* α-quartz SiO2(0001) with 9.7 geminal silanols per nm², after adsorbing 4.2 HF per nm², 1.44 nm² cell: r2SCAN+rVV10 (remark: a rebuilt layer, which a real surface needn't reach; from a provisional projection) mean F-Si ICOHP (added F bonded to 1 Si) -8.88 eV, mean F-Si bond order ICOBI (added F bonded to 1 Si) 0.65
* Cl-terminated Si(111) (one Cl per top Si atom) with 0.9 Cl per nm² replaced by F, surface area of 1.15 nm² per cell: r2SCAN+rVV10 (remark: from a provisional projection) mean F-Si ICOHP (added F bonded to 1 Si) -8.11 eV, mean F-Si bond order ICOBI (added F bonded to 1 Si) 0.67
* 4H-SiC(0001) surface with one OH on every topmost Si atom, after substitution of F for 12.2 OH per nm², surface area of 0.98 nm² per cell: r2SCAN+rVV10 (remark: a rebuilt layer, which a real surface needn't reach; from a provisional projection; on the hexagonally stacked one of this polytype's two terraces; the starting surface has a lower form) mean F-Si ICOHP (added F bonded to 1 Si) -9.07 eV, mean F-Si bond order ICOBI (added F bonded to 1 Si) 0.70
* initially bare Si0.5Ge0.5(100), with buckled dimers (p(2×2)), after adsorbing 6.5 F per nm², 1.23 nm² cell: r2SCAN+rVV10 (remark: a rebuilt layer, which a real surface needn't reach; from a provisional projection; one random arrangement of the alloy) mean F-Si ICOHP (added F bonded to 1 Si) -8.40 eV, mean F-Si bond order ICOBI (added F bonded to 1 Si) 0.67
* β-Si3N4(0001) with 6.0 NH2 and 6.0 NH per nm², after replacing 2.0 NH2 per nm² by F, 1.50 nm² cell: r2SCAN+rVV10 (remark: from a provisional projection) mean F-Si ICOHP (added F bonded to 1 Si) -8.54 eV, mean F-Si bond order ICOBI (added F bonded to 1 Si) 0.62